Simulation summary

Interstitial Cu in ferroelectric LiTaO₃ [No. 161] was studied in r²SCAN (remark: the spin is unsure; a lower state may be missing), where its unpaired electrons (charge 0) equals 1.

Within r²SCAN, Sr on B's site in Al7BN8 [Cm] (an ordered alloy) is found to have a unpaired electrons (charge 0) of 1 and a unpaired electrons (charge -1) of 0.0.